Calculated properties

Formula	Space group	Functional	Spectral width of the hyperbolic region [eV]	Chroma	Lightness L*	a*	b* value	Lowest principal plasma energy [eV]
Ge4SbTe5	Immm	r2SCAN+rVV10	0.00	2	91.8	1	-1	4.27
Ga12PtTb4	Im-3m, No. 229	DFT (r2SCAN)	0.00	1	82	1	-1	3.64
HfSbTi	I4/mmm, No. 139	DFT (r2SCAN)	0.00	6	76	0.00	6	2.34
MgNbPd6	Fm-3m, No. 225	DFT (r2SCAN)	0.00	8	81	5	-7	4.06
AlGaMn	Amm2, No. 38	DFT (r2SCAN)	0.00	3	71	-1	-3	2.01
θ-Ni2Si	P63/mmc	DFT (r2SCAN)	0.09	9	75	2	9	4.76
Be3Ni2Zr	P6/mmm, No. 191	r2SCAN+rVV10	0.00	6	79	3	6	3.72
Mo3Si	P4_2/nbc, No. 133	DFT (r2SCAN)	0.00	3	81	1	2.9	1.87
LuMnSi	Pnma, No. 62	DFT (r2SCAN)	0.00	3	73	-1	-3	1.89
Dy2InNi2	P4/mbm, No. 127	r2SCAN+rVV10	0.00	3	79.7	0.00	3	3.61
CSe2Ti6	C2/m, No. 12	DFT (r2SCAN)	0.00	3	76.8	1	3	2.45
Bi-II	-	DFT (r2SCAN)	0.00	3	91	-1	2	7.28
Co3RuSc4	P4/mmm, No. 123	DFT (r2SCAN)	0.00	2	75	-2	1	1.89
Hf2NbSn	Cmcm, No. 63	DFT (r2SCAN)	0.00	2	75	2	0.0	2.99
Ga2MgSc2	P4/mbm, No. 127	DFT (r2SCAN)	0.00	6	78	1	6	3.01
AlPaPt2	P6_3/mmc, No. 194	DFT (r2SCAN)	0.00	7	72.1	2	6	3.30
A15 IrTi3	Pm-3n, No. 223	DFT (r2SCAN)	0.00	9	84	-1	9	3.26
Mg2Pd3Sb	P-3m1, No. 164	DFT (r2SCAN)	0.00	3	75.5	0.00	3	5.88
C3Mo2Zr2	C2/m, No. 12	DFT (r2SCAN)	0.00	5	77	-1	5	3.61
PdZn2	Cmm2, No. 35	DFT (r2SCAN)	0.00	16	85	3	16	2.84
B6Hf2Y	P6/mmm, No. 191	DFT (r2SCAN)	0.00	3	72	-1	-3.1	5.12
Ca2Ga3Li	Cm, No. 8	DFT (r2SCAN)	0.00	1	79	1	-1	2.60
La2Te	I4/mmm, No. 139	DFT (r2SCAN)	0.00	19	78	-3	19	2.10
C2NbZr	I4_1/amd, No. 141	DFT (r2SCAN)	0.00	9	62	0.00	-9	4.20
Co8Pt3	C2/m, No. 12	r2SCAN+rVV10	0.00	2	83	2	-1	5.15
B19 WIr	Pmma	DFT (r2SCAN)	0.00	4	76.2	-2	-4	6.26
MnP-type GeNi	-	r2SCAN+rVV10	0.00	6	79	0.00	6	4.66
GeSc6Se5	C2/m, No. 12	DFT (r2SCAN)	0.00	9	58	-8	-5	3.83
In3Se2	R-3m, No. 166	r2SCAN+rVV10	0.00	16	55	-9	-13	3.62
Bi2In2Te5	P-3m1	DFT (r2SCAN)	0.00	4	83	0.00	-4	2.73
In2Ta3S6	P-62m	DFT (r2SCAN)	0.00	9	67.1	1	-9	1.22
Hf5OSn3	P6_3/mcm, No. 193	DFT (r2SCAN)	0.00	3	76	-1	3	2.46